Within DFT (r2SCAN), C-doped GaAs (F-43m, 8.1×10²⁰ cm⁻³, 3.7% of As sites substituted) (periodically doped with neutral impurities, r2SCAN cell parameters from before doping, excluding SOC) (remark: not checked against measurements) is found to have an ε_v − ε_F for the undoped host with a jellium background at matched hole concentration of 0.251 eV.

Within optB88-vdW//r2SCAN+rVV10, the reaction O-H* + Ru(EtCp)2 → O-Ru(EtCp)* + EtCpH (Ru(EtCp)2 = bis(ethylcyclopentadienyl)ruthenium) at a full inhibitor layer of methanesulfonic acid (bound by MeSO3H + OH* → CH3SO3* + H2O; 3.4 per nm²) on amorphous SiO2 with 4.1 OH per nm² (1.45 nm² cell) (remark: not checked against measurements; one patch of a glass that a learned potential made; the slab has a lower form) is found to have an E(separated products) − E(separated reactants) of 1.41 eV.